Simulation summary

SCAN predicts that Ir1 Nb1 Pb1 (F$\bar{4}$3m, No. 216) has a theoretical minimum direct energy gap of 1.621 eV.